Simulation summary

[r²SCAN] orthorhombic Zn14AgHf (Amm2, No. 38): ε2^inter(3 eV) = 17, ε2^inter(5 eV) = 3.4
[r²SCAN] trigonal Zn2Au2AgMg (P-3m1, No. 164): average Bader charge of Mg = 1.63 e, average Bader charge of Ag = -0.20 e, average Bader charge of Au = -1.10 e, average Bader charge of Zn = 0.39 e
[r²SCAN] L10 PtZn (P4/mmm): average Bader charge of Pt = -0.67 e, average Bader charge of Zn = 0.67 e
[r²SCAN] tetragonal InRu5Ta4 (P4/mmm, No. 123): maximum ρλ over the transport axes = 96.8 ×10⁻¹⁶ Ω m², charge-current spin polarization Pj = 28 %